DFT results

Task: estimate the r2SCAN meta-GGA result for LiLa2LuSi2O8F2 (P-1).
Answer: crystallographic density D$_{x}$ 5.45 g/cc, energy above the convex hull of competing phases 27 meV atom⁻¹ and cohesive energy per atom 6.53 eV/atom

Task: estimate the HSE06 hybrid DFT result for Lu3TaV7SiO24 (P1) (remark: the magnetic order is undecided).
Answer: highest magnetic moment on any atom 0.74 Bohr magnetons, magnetisation μ$_{0M}$ 0.08 T and lowest energy among non-FM spin configurations, referenced to FM -1.6 meV per magnetic atom

Q: What does G0W0 from r²SCAN (with r²SCAN's spin-orbit coupling added) give for Pd$_{2}$S$_{3}$ (Pmmn, No. 59)?
A: The calculated G0W0+SOC direct band gap is 1.02 eV and the calculated ΔE$_{g}$ (direct minus fundamental, SOC-corrected G0W0) is 0.26 eV.

Q: What does r2SCAN meta-GGA give for Ag$_{4}$MgCd$_{8}$In$_{3}$Se$_{15}$I (Pm, No. 6)?
A: The average volume per atom is 29 Å^3/atom.

Task: estimate the r2SCAN meta-GGA result for a hydrogen interstitial in YMg$_{2}$ Laves phase (remark: in a cell of 12 atoms).
Answer: binding energy of a single interstitial H atom 0.58 eV and volume change on inserting one H atom 1.3 Å3

Q: What does r2SCAN meta-GGA give for RuO$_{4}$ (C2/c, No. 15)?
A: The average volume per atom is 16 Å^3/atom.

In experiments on InP (F-43m), the surface energy is 0.86 J/m² ((110) face, fracture surface energy).
Task: estimate the r²SCAN+rVV10 result for the (331) surface plane of ZB InP (remark: may be polar).
Answer: surface energy σ 1.1 J/m^2

Q: What does r2SCAN meta-GGA give for the (211) surface plane of Zn$_{3}$TaN$_{4}$ (Pmn2$_{1}$, No. 31)?
A: The surface energy σ is 0.9 J/m^2.